Computed values

| crystal | case | theory | remark | result |
|---|---|---|---|---|
| Mg-doped SiGe (F-43m, 6.25% of Si sites substituted, 1.5×10²¹ cm⁻³) | ordered alloy, periodic array of neutral dopants, at the undoped r2SCAN lattice, no spin-orbit coupling | DFT-r2SCAN | not checked against measurements | dopant scattering potential for holes (rms matrix element times cell volume, between states 0.80 Å⁻¹ apart and 0.36 eV from the band edge) 200 eV Å³ |
| Si-doped BP (F-43m, 3.12% of P sites substituted, 1.3×10²¹ cm⁻³) | periodic array of neutral dopants, at the undoped r2SCAN lattice, no spin-orbit coupling | TASK on r²SCAN geometries | not checked against measurements | dopant scattering potential for holes (rms matrix element times cell volume, between states 0.69 Å⁻¹ apart and 0.43 eV from the band edge) 61 eV Å³ |